Computed values

We ran hybrid DFT (HSE06) on PdAg2Ba (Cmcm) and found that its electronic density of states near the Fermi level (within about 0.2 eV) is 0.273 states/eV per atom. We ran DFT (r2SCAN) on Sn2CuBeAs4 (I-4) and found that its electronic density of states near the Fermi level (within about 0.2 eV) is 0.372 states/eV per atom. We ran DFT (LDA) on Co2IrRu3Ta2 (Pmm2) and found that its electronic density of states near the Fermi level (within about 0.2 eV) is 1.003 states/eV per atom. We ran DFT (r2SCAN) on Al2CoGe2 (C2/m) (keeping the CoAl2Si2 lattice) and found that its electronic density of states near the Fermi level (within about 0.2 eV) is 0.248 states/eV per atom.